{"compound": "intermetallic IrCoCu2Al6", "space_group": "P3m1", "system": "neutral Cu antisite on the Co site, 40-atom cell, chemical potentials of the pure elements", "method": "DFT-PBEsol", "defect formation enthalpy ΔH_f [eV]": 0.59}
{"compound": "Sr2TaNbO6 (strontium tantalum niobium oxide)", "space_group": "P4/mmm", "system": "neutral Nb antisite on the Ta site, 40-atom cell, chemical potentials of the pure elements", "method": "PET-OMat-S (machine-learned potential)", "defect formation enthalpy ΔH_f [eV]": 0.54}
{"compound": "Sc2Ag3", "space_group": "I4/mmm", "system": "neutral Sc-on-Ag antisite (next to 6 Ag and 8 Sc), 25-atom cell, Sc-rich", "method": "PET-OMAD-S (machine-learned potential)", "defect formation enthalpy ΔH_f [eV]": 0.52}
{"compound": "Cd5ZnS4Se2", "space_group": "P3m1", "system": "neutral S vacancy (site 1 of 4), 36-atom cell, from the pure elements", "method": "vdW-DF3-opt2", "remark": "doubtful: it includes the strain energy of another functional's geometry", "defect formation enthalpy ΔH_f [eV]": 2.83}
{"compound": "intermetallic IrPt2CuAl8", "space_group": "C222", "system": "neutral Cu antisite on the Pt site (next to 8 Al and 2 Ir), 36-atom cell, chemical potentials of the pure elements", "method": "hybrid DFT (HSE06)", "remark": "doubtful: it includes the strain energy of another functional's geometry", "defect formation enthalpy ΔH_f [eV]": 1.42}
{"compound": "C14 Be2W", "space_group": "P63/mmc", "system": "neutral Be vacancy (site 1 of 2), 36-atom cell, W-rich", "method": "DFT (r2SCAN)", "defect formation enthalpy ΔH_f [eV]": 2.56}
{"compound": "TiGaF5 (titanium gallium fluoride)", "space_group": "C2/c", "system": "neutral Ga-site vacancy, 28-atom cell, chemical potentials of the pure elements", "method": "DFT (LDA)", "remark": "doubtful: it includes the strain energy of another functional's geometry", "defect formation enthalpy ΔH_f [eV]": 1.19}
{"compound": "intermetallic TiRh2Al", "space_group": "I4/mmm", "system": "neutral Rh-site vacancy, 32-atom cell, chemical potentials of the pure elements", "method": "hybrid DFT (HSE06)", "remark": "doubtful: it includes the strain energy of another functional's geometry", "defect formation enthalpy ΔH_f [eV]": 2.93}